[PET-OMAD-S (machine-learned potential)] Ba4 Ge1 Mg4 Pb3 (space group I4mm): volume = 31.8 Å³/atom
[rVV10] ScSbSe2Te (space group Cm): formation energy = -0.83 eV/atom